{"formula": "CdHg2Se3", "sg": "Cmc2_1", "xc": "vdW-DF2", "enthalpy of mixing ΔH_mix from the P63mc end members CdSe and HgSe [meV/atom]": -5.460}
{"formula": "Cd5HgSe6", "sg": "P31m", "xc": "vdW-DF2", "enthalpy of mixing ΔH_mix from the P63mc end members CdSe and HgSe [meV/atom]": -1.656}